DFT results

r²SCAN run on Rb4AuICl2 (space group P2/m), S substituting for Cl (site 2 of 2), 1 in 8 finished: substitutional energy = 3.28 eV
HSE06 run on pyrochlore Lu2Ge2O7 (space group Fd-3m), Al substituting for Ge, 1 in 8 finished: substitutional energy = -0.47 eV
MS0 run on monoclinic In₆GaTe₄Se₃ (space group Cm), S atom occupying a Se lattice site (site 3 of 3), 1 out of 9 (remark: doubtful: it includes the strain energy of another functional's geometry) finished: substitutional energy = 0.13 eV
HSE06 run on ε-tantalum(III) nitride (space group P-62m), Ag atom occupying a Ta lattice site (3-fold site), 1 out of 18 finished: substitutional energy = 5.69 eV
PBEsol run on Au3Ag12Cu (space group P4/mmm), Ni substituting for Au (site 1 of 2), 1 in 6 finished: substitutional energy = 0.97 eV
N12 run on monoclinic Sr₂CrNbO₆ (space group C2/m), S atom occupying an O lattice site (5-fold site), 1 out of 18 (remark: not the ground state; doubtful: it includes the strain energy of another functional's geometry) finished: substitutional energy = 4.16 eV
rVV10 run on TiMo3Te8 (space group Cm), Cl substituting for Te (site 1 of 4), 1 in 16 finished: substitutional energy = -1.63 eV
HSE06 run on rhombohedral Y₂Sc₂GaN₅ (space group R3m), Zr atom occupying a Sc lattice site (site 2 of 2), 1 out of 6 (remark: doubtful: it includes the strain energy of another functional's geometry) finished: substitutional energy = -0.02 eV
HSE06 run on trigonal GeBi₄Se₇ (space group P-3m1), Te atom occupying a Se lattice site (site 1 of 4), 1 out of 21 (remark: doubtful: it includes the strain energy of another functional's geometry) finished: substitutional energy = 0.54 eV
PBEsol run on rhombohedral Sc₄Ru₂GaSn (space group R-3m), As atom occupying a Sn lattice site, 1 out of 4 finished: substitutional energy = -0.67 eV
HSE06 run on tetragonal ZrP₂S₆ (space group P4₂/m), Pb atom occupying a P lattice site, 1 out of 8 (remark: doubtful: it includes the strain energy of another functional's geometry) finished: substitutional energy = 2.88 eV
r²SCAN run on cubic Co₂FeAl (space group Fm-3m), Zn atom occupying an Al lattice site, 1 out of 8 finished: substitutional energy = 1.49 eV